Calculated properties

| Compound | Symmetry | Case | Theory | Remark | Result | experiment |
|---|---|---|---|---|---|---|
| SnSiO4 | Cmmm | -1.5% biaxial strain in the (100) plane | rigid-ion Morse (force field) | - | ΔE vs. the undeformed cell 6.143 meV/atom; direction-averaged in-plane stress σ_ip (positive for tension) -6.622 GPa | - |
| Ni | Fm-3m | - | revTPSS | - | density of states within about 0.2 eV of the Fermi energy 1.455 states/eV per atom; avg. Fermi velocity v_F 3.115 10⁵ m/s; DOS spin polarization near E_F -77.55 %; largest local magnetic moment (spin contribution) 0.681 Bohr magnetons | ordered moment = 0.6 μB (fcc, for Ni, 0 K, neutron diffraction) |
| Ti₂Ta₄C₃N₃ | P-62m | - | GGA-PBEsol | - | mean atomic volume 10.7 Å^3/atom | - |
| La₂Na₂Si₃O₁₀ | I4/mmm | -1.6% biaxial strain in the (001) plane | r²SCAN | - | calculated E_g 2.98 eV | - |
| Nb3V3As2 | R32 | +1.6% uniaxial strain along [11-20] | SevenNet-l3i5 (machine-learned potential) | - | ΔE vs. the undeformed cell 2.384 meV/atom; stress along the uniaxial loading direction (positive for tension) 3.138 GPa | - |
| 1T'-TaTe₂ | - | +2.4% biaxial strain in the (001) plane, other dimensions held | DFT-LDA | - | density of states within about 0.2 eV of the Fermi energy 0.410 states/eV per atom | - |
| Mn2CuNiIn8 | P422 | - | GGA-PBE | - | magnetic moment per atom 0.01 μB per atom | - |
| Ni₂CoRuSi₈ | P2/m | -3% biaxial strain in the (001) plane | PET-OMat-S (machine-learned potential) | - | ΔE vs. the undeformed cell 13.59 meV/atom; direction-averaged in-plane stress σ_ip (positive for tension) -4.981 GPa | - |
| GaB₂N₃ | Imm2 | +1.6% biaxial strain in the (001) plane | GGA-PBEsol | - | ΔE vs. the undeformed cell 6.424 meV/atom; direction-averaged in-plane stress σ_ip (positive for tension) 8.762 GPa | - |
| NiAs-type MoN | P6₃/mmc | -2.4% uniaxial strain along [0001] | GGA-PBE | - | average transverse strain 0.703 % | - |
| V₂TaCN₂ | Amm2 | - | DFT-LDA | - | density of states within about 0.2 eV of the Fermi energy 0.595 states/eV per atom | - |
| InTe | Fm-3m | -1.2% biaxial strain in the (001) plane | GGA-PBEsol | without LO-TO splitting | highest Γ-point phonon frequency 102 1/cm | - |
| Mn₂SbPb | P-6m2 | - | PET-OMat-S (machine-learned potential) | - | E_form 0.17 eV atom⁻¹ | - |
| FeCoTe2 | - | sheet | GGA-PBEsol | doubtful | a-axis lattice constant 3.767 Å; mean nearest-neighbour distance 2.463 Å; out-of-plane distance between the outermost atoms 3.173 Å; minimum first-shell coordination distance d_min of Fe 2.463 Å; distance from Fe to its farthest first-shell neighbor 2.664 Å | - |
| SnZnN₂ | R3m | - | GGA-PBEsol | - | E_form 0.04 eV atom⁻¹ | - |
| MnCoSb2As2 | Pm | - | GGA-PBEsol | - | magnetic moment per atom 0.33 μB per atom | - |
| Rb₂O₆IBr | Cm | - | GGA-PBEsol | - | wavenumber of the lowest-lying optical phonon at the Brillouin zone centre (negative if imaginary) 59.37 1/cm; one-third of the trace of the high-frequency dielectric tensor 3.491; directionally averaged long-wavelength refractive index 1.868 | - |
| α-quartz SiO2 | P3221 | - | RPBE+D3 | - | electron effective mass m* 0.51 m0 | SiO2 (amorphous): electron mass = 0.5 m_e (film, tunnelling effective mass, thermally grown thin oxide, Fowler-Nordheim tunnelling) |
| Al₂SrTe₄ | I422 | - | GGA-PBEsol | - | calculated E_g 1.25 eV | - |
| Ga₃InO₆ | R3 | +1.2% uniaxial strain along [0001] | GGA-PBE | without LO-TO splitting | highest Γ-point phonon frequency 620 1/cm | - |
| Pb2ZnSSe2 | Cm | - | DFT-LDA | doubtful | hole effective mass (harmonic mean over directions) 0.382 m0 | - |
| TiO₂ | - | two-dimensional (2D) nanosheet | GGA-PBEsol | - | calculated lowest direct band-gap energy E_dir 2.853 eV | - |
| InSbTe₃ | - | two-dimensional (2D) nanosheet, +2% uniaxial strain along a shortest lattice vector | r²SCAN | doubtful | ionization energy 5.12 eV | - |
| NiCoFe₂B₂ | Fmm2 | +0.75% biaxial strain in the (001) plane | DFT-LDA | - | mean atomic volume 8.3 Å^3/atom | - |